When Ti₂Ge₂O₇ in C2/m (at the lattice parameters of Ti₂Si₂O₇) is calculated with LDA, the net magnetic moment μ is 0.18 μB/atom.